[GGA-PBEsol] Al3 As7 Ga4 (No. 8), V_Al^× defect (site 1 of 3), 42 atoms/cell: largest spin moment on one atom = 0.110 μB
[GGA-PBEsol] Pd2 Pt3 (No. 12): density of states within about 0.2 eV of the Fermi level = 1.803 states/eV per atom
[GGA-PBEsol] Ga2Al3As5 (P1), neutral Al vacancy (site 3 of 3), 30-atom cell: mean outward shift of the defect site's first shell of neighbours = -0.254 Å, largest shift of a host atom = 0.274 Å
[GGA-PBE] Co1 Ge1 Ni1 Si3 (No. 160): lattice constant a = 3.862 Å, lattice constant c = 19.01 Å, density = 5.569 g/cm³, mean distance to the nearest neighbour = 2.337 Å, shortest distance between two atoms = 2.298 Å